Within PET-OMat-S (machine-learned potential), Al4As3Sb in Pmm2, orthorhombic is found to have a formation energy per atom of -0.38 eV atom⁻¹.